Simulation summary

According to rev-vdW-DF2, the TS for inward diffusion of O at Ta(110) (oxygen coverage 1.6 nm⁻², connecting the most favorable sites at most 2.15 Å and 2.15–4.3 Å beneath the surface) has a maximum host-atom displacement of 0.38 angstrom and an elastic strain energy stored in the host lattice of 1.15 eV.
According to rev-vdW-DF2, subsurface B_i in Pt(111) (2.1 B atoms/nm², lowest-energy site within 2.15 Å below the surface) has a maximum host-atom displacement of 0.29 angstrom and an elastic strain energy stored in the host lattice of 0.66 eV.
According to rev-vdW-DF2, H* on Rh(111) (weakest-bound of 6 H_ads per cell (10.6 nm⁻²), lowest-energy site, the rest coadsorbed) has a Δr_max of the host atoms (due to all H in the cell) of 0.04 angstrom and a substrate deformation energy per supercell caused by all its H atoms of 0.06 eV.
According to rev-vdW-DF2, the transition state for diffusion of O into the Al-terminated γ-TiAl(110) surface (indices of the four-atom cell, the most weakly bound atom of an adsorbed layer of 4.4 O atoms/nm² (3 per cell), with the others left on the surface, between its most stable site on the surface and that up to 2.15 Å deep) has a Δr_max of the host atoms (due to all O in the cell) of 0.63 angstrom and a substrate deformation energy per supercell caused by all its O atoms of 1.38 eV.
According to rev-vdW-DF2, the F adatom on the Si-terminated CoSi2(111) surface (weakest-bound of 5 F_ads per cell (10.1 nm⁻²), lowest-energy site, the rest coadsorbed) has a Δr_max of the host atoms (due to all F in the cell) of 1.05 angstrom and a substrate deformation energy per supercell caused by all its F atoms of 1.53 eV.
At the rev-vdW-DF2 level, subsurface interstitial C under the Ru/Si-terminated CsCl-type RuSi(110) surface (1.4 C atoms/nm², lowest-energy site within 2.15 Å below the surface) shows a maximum host-atom displacement of 0.49 angstrom and an elastic strain energy stored in the host lattice of 1.07 eV.
According to rev-vdW-DF2, the activated complex for hydrogen diffusion into the silicon-terminated (110) face of Mo3Si (H coverage 1.5 × 10¹⁴ cm⁻², lowest-energy adsorption site ↔ lowest-energy subsurface site no deeper than 2.15 Å) has a maximum host-atom displacement of 0.20 angstrom and an elastic strain energy stored in the host lattice of 0.32 eV.
At the rev-vdW-DF2 level, subsurface Cl_i in Ir(111) (1.7 Cl/nm², most stable site at a depth of 2.15–4.3 Å) (remark: a whole plane shifted sideways, so it may depend on the slab's size; metastable, as a structure with a displaced host atom lies over 1 eV lower) shows a maximum host-atom displacement of 1.41 angstrom and an elastic strain energy stored in the host lattice of 7.21 eV.